First-principles data

At the r²SCAN level, Mg3TiRh4 [P4/mmm] (uniaxial strain ε = +1.2% along [001]) shows a lattice parameter along the a axis of 4.319 Å, a unit-cell edge length c of 6.283 Å, a volumetric mass density of 7.542 g/cm³, an average nearest-neighbor distance of 2.657 Å, a smallest first-neighbour distance of magnesium of 2.643 Å and a maximum first-shell bond length around magnesium of 2.699 Å. As measured, WSBr4 (P21/c) has a density of 5.06 g/cm³ (single crystal, X-ray density, X-ray diffraction). At the HSE06+D3 level, WSBr4 [P-1] shows a lattice parameter along the a axis of 6.602 Å, a b-axis lattice constant of 7.739 Å, a unit-cell edge length c of 8.624 Å, a volumetric mass density of 4.464 g/cm³, an average nearest-neighbor distance of 2.317 Å and a smallest first-neighbour distance of bromine of 2.431 Å. According to r²SCAN, NiSiP2 [P-4m2] (+1% biaxial strain in the (001) plane) has a lattice parameter along the a axis of 3.506 Å, a unit-cell edge length c of 5.460 Å, a volumetric mass density of 3.679 g/cm³, an average nearest-neighbor distance of 2.207 Å, a smallest first-neighbour distance of nickel of 2.193 Å and a maximum first-shell bond length around nickel of 2.193 Å. According to r²SCAN, Ag4CdHgBr8 [Amm2] has a lattice parameter along the a axis of 8.596 Å, a b-axis lattice constant of 8.603 Å, a unit-cell edge length c of 12.15 Å, a volumetric mass density of 5.115 g/cm³ and an average nearest-neighbor distance of 2.662 Å.